First-principles data

Task: estimate the r²SCAN+rVV10 result for Ca2RhSi [#160].
Answer: bulk modulus 36 GPa

Q: What does r²SCAN give for CGaMo2 [#187]?
A: The bulk modulus is 225 GPa.

Task: estimate the r²SCAN result for As2PY3 [#164].
Answer: bulk modulus 84 GPa

Q: What does r²SCAN give for GaO3Sc [#62]?
A: The bulk modulus is 209 GPa.

Q: What does r²SCAN give for AsCeFO4 [#62]?
A: The bulk modulus is 98 GPa.

Task: estimate the r²SCAN+U result for Al2MnO8Te [#65].
Answer: bulk modulus 220 GPa

Q: What does r²SCAN give for MoTi3Zn2 [#65]?
A: The bulk modulus is 135 GPa.

Q: What does r²SCAN give for Al4Pd8Y [#139]?
A: The bulk modulus is 150 GPa.

Task: estimate the r²SCAN result for Li3ScRh2O6 [C2/m].
Answer: bulk modulus 125 GPa

Task: estimate the r²SCAN result for AsBiPd5 [#123].
Answer: bulk modulus 140 GPa

Task: estimate the r²SCAN result for AlCMo2 [#160].
Answer: bulk modulus 205 GPa

Q: What does r²SCAN give for Sr2SiS4 [P21/m]?
A: The bulk modulus is 38 GPa.

Task: estimate the r²SCAN+rVV10 result for Ag2CuGeTe4 [#82].
Answer: bulk modulus 53 GPa

Task: estimate the r²SCAN result for GeNiV2 [#11].
Answer: bulk modulus 164 GPa

Q: What does r²SCAN give for AlP3Si [#62]?
A: The bulk modulus is 92 GPa.

Q: What does r²SCAN give for HfBe13 [Fm-3c]?
A: The bulk modulus is 129 GPa.

Task: estimate the r²SCAN result for AgPtY2 [#38].
Answer: bulk modulus 89 GPa

Q: What does r²SCAN give for CuTiW [#129]?
A: The bulk modulus is 194 GPa.

Q: What does r²SCAN give for CuO14S2Te2Tm2 [#2]?
A: The bulk modulus is 62 GPa.

Task: estimate the r²SCAN result for dugganite-type O14Pb3TeV2Zn3.
Answer: bulk modulus 64 GPa

Task: estimate the r²SCAN+rVV10 result for KAs4O6Br [P6/mmm].
Answer: bulk modulus 48 GPa

Task: estimate the r²SCAN result for ordered W0.25Mo0.75 [#123].
Answer: bulk modulus 285 GPa

Task: estimate the r²SCAN result for AsP3S2Y6 [#12].
Answer: bulk modulus 91 GPa

Q: What does r²SCAN give for MnSi3V4 [#140]?
A: The bulk modulus is 188 GPa.

Task: estimate the r²SCAN+rVV10 result for Se2Te2Y3 [#12].
Answer: bulk modulus 50 GPa

Task: estimate the r²SCAN result for Li4Sr3Ge2N6 [C2/m].
Answer: bulk modulus 92 GPa

Q: What does r²SCAN give for NiPt4Zn5 [P4/mmm]?
A: The bulk modulus is 192 GPa.

Q: What does r²SCAN give for Co13InLa6 [#140]?
A: The bulk modulus is 74 GPa.

Q: What does r²SCAN give for CuNi9V2 [#123]?
A: The bulk modulus is 229 GPa.

Task: estimate the r²SCAN result for C2GeHf3 [#194].
Answer: bulk modulus 185 GPa

Task: estimate the r²SCAN+U result for MnPtF6 [R-3].
Answer: bulk modulus 30 GPa

Task: estimate the r²SCAN result for Nb6MoRu [I4/mmm].
Answer: bulk modulus 206 GPa